crystal & functional & shortest Si-Si distance [Å] \\
\hline
Σ59 (7-13)[11-2] symmetric tilt grain boundary in diamond-cubic Si & r2SCAN meta-GGA & 2.27 \\